Task: estimate the PBEsol result for a neutral Y-on-Ca antisite (Y_Ca) in CaYSe2F in #129 (30-atom cell).
Answer: density of states within about 0.4 eV of the Fermi level 0.051 states/eV per atom